* Ta<sub>4</sub>V<sub>3</sub>C<sub>7</sub> (#166), point defect P<sub>C</sub> (site 4 of 4), 4.76% P: r2SCAN lattice constant a 3.103 Å, lattice constant c 52.63 Å, mean distance from the doped site to its 6 nearest neighbours 2.396 Å, change in volume per atom 2.221 %
* Cs<sub>2</sub>Mo<sub>3</sub>As<sub>3</sub> (#187), point defect P<sub>As</sub> (site 2 of 2), 1 in 12: PBEsol density of states within about 0.4 eV of the Fermi level 0.554 states/eV per atom